Task: estimate the HSEsol result for BaBiCl$_{5}$ (space group C2/c).
Answer: calculated minimum direct band gap 3.36 eV, calculated band gap including spin-orbit coupling 2.64 eV, volumetric mass density 3.50 g/cm3 and energy above the convex hull of competing phases 73 meV atom⁻¹

Q: What does r2SCAN+rVV10 give for Nb$_{5}$MoTe$_{4}$ (space group Cmmm)?
A: The compression modulus is 66 GPa.

Task: estimate the band alignment in G0W0 (on r2SCAN's bands) result for a (100) slab of RbTaNb₂O₈ (rubidium tantalum niobium oxide) (space group P1).
Answer: IP (G0W0, most stable surface) 7.92 eV and G0W0 electron affinity 3.91 eV

Q: What does r²SCAN give for the (151) surface of zirconium disilicide (ZrSi$_{2}$) (space group Cmcm)?
A: The surface energy is 1.65 J/m^2.

Q: What does r²SCAN give for Ti4NiAg5 (space group P4/mmm)?
A: The volumetric mass density is 7.99 g/cm3, the energy above the convex hull of competing phases is 11 meV atom⁻¹, the cohesive energy is 3.88 eV atom⁻¹ and the N(E$_{F}$) is 0.37 per eV per atom.

Task: estimate the r²SCAN result for a (101)-oriented Li$_{2}$Mo$_{3}$Se$_{4}$ surface (space group P-1) (remark: may be polar).
Answer: surface energy 0.48 J/m^2

Task: estimate the RPBE result for a (114)-oriented Fe$_{2}$Co$_{4}$Pt$_{9}$Al surface (space group P4/mmm).
Answer: E$_{ads}$(H) from RPBE -0.45 eV, E$_{ads}$ of OH (RPBE) -0.02 eV and RPBE adsorption energy of H relative to that of OH -0.43 eV

Q: What does r²SCAN give for K$_{9}$Al$_{3}$H$_{4}$F$_{14}$ (space group P2$_{1}$/c)?
A: The V/N is 15.4 Å^3/atom.

Q: What does r²SCAN give for Mg$_{3}$Co (space group P6$_{3}$cm)?
A: The formation enthalpy is 0.18 eV atom⁻¹.

Task: estimate the r²SCAN result for Li$_{2}$Zr$_{3}$N$_{4}$ (space group P6$_{3}$mc).
Answer: formation enthalpy -1.55 eV atom⁻¹

Task: estimate the r²SCAN result for ordered CuW$_{0.5}$Mo$_{0.5}$O$_{4}$ (space group P1).
Answer: volumetric mass density 6.65 g/cm3, energy above the convex hull of competing phases 2 meV atom⁻¹ and cohesive energy 5.40 eV atom⁻¹

Task: estimate the r²SCAN result for HfSnO$_{4}$ (space group P2$_{1}$/c).
Answer: formation enthalpy -2.81 eV atom⁻¹

Q: What does HSE06 give for LaAgTe$_{2}$ (space group R-3m)?
A: The calculated band gap is 2.22 eV.

Task: estimate the r²SCAN result for Ta3SiN (space group Cmcm).
Answer: compression modulus 266 GPa

Q: What does r²SCAN give for K$_{3}$BaTa$_{2}$W$_{2}$O$_{12}$ (space group Pn-3m)?
A: The net spin moment is 0.02 Bohr magnetons per atom.

Task: estimate the HSE06 result for BaPrAlTiO$_{6}$ (space group P4mm) (remark: 4f levels left out).
Answer: calculated band gap 3.17 eV

Q: What does r2SCAN+rVV10 give for La$_{3}$Bi$_{5}$O$_{8}$I$_{4}$Cl$_{4}$ (space group Pmm2)?
A: The compression modulus is 45 GPa.

Task: estimate the PBEsol result for HfNi$_{2}$Cu$_{4}$Ga$_{6}$ (space group Immm).
Answer: V/N 13.4 Å^3/atom

Q: What does r2SCAN+D4 give for CuRhTe$_{4}$ (space group P2/m)?
A: The formation enthalpy is -0.26 eV atom⁻¹.

Task: estimate the r2SCAN+rVV10 result for NaSr$_{2}$Mg$_{2}$O$_{2}$F$_{5}$ (space group I4/mmm).
Answer: V/N 12.7 Å^3/atom

Q: What does r²SCAN give for V$_{3}$Rh$_{2}$B$_{4}$ (space group Immm)?
A: The compression modulus is 263 GPa.

Q: What does r²SCAN give for a (10-11)-oriented Zr$_{15}$WO$_{9}$N$_{16}$ surface (space group R3) (remark: may be polar)?
A: The surface energy is 1.78 J/m^2.

Q: What does HSE06 give for lanthanum oxytelluride (La$_{2}$O$_{2}$Te) (space group I4/mmm)?
A: The calculated minimum direct band gap is 3.08 eV and the calculated band gap including spin-orbit coupling is 2.61 eV.

Task: estimate the r2SCAN+rVV10 result for Sr$_{3}$SnS$_{4}$ (space group Pmmm).
Answer: V/N 26.6 Å^3/atom